We ran DFT-PBE on a chlorine dopant on a carbon site in rock salt tantalum carbide (Fm$\bar{3}$m) (1 in 16) and found that its lattice constant a is 4.531 angstrom, its average bond length at the dopant site (6 nearest neighbors) is 2.532 angstrom and its ΔV$_{atom}$/V$_{atom}$ is 3.586 %. We ran DFT-PBEsol on a neutral silicon-site vacancy (next to 4 Si) in ordered Ge$_{0.25}$Si$_{0.75}$ (C2) (24-atom cell, Si-rich) and found that its formation enthalpy is 2.82 eV. We ran DFT-PBEsol on ScHf$_2$C$_3$ (P$\bar{3}$m1) and found that its lattice constant a is 3.268 angstrom and its lattice parameter c is 8.000 angstrom. We ran DFT-r2SCAN on ordered Zn$_{0.5}$Cd$_{0.5}$SnO$_3$ (R3) and found that its v$_L$ (polycrystal) is 5.605 km s⁻¹, its aggregate shear-wave velocity V$_S$ is 2.633 km s⁻¹ and its θ$_D$ from the mean sound velocity is 383.8 K.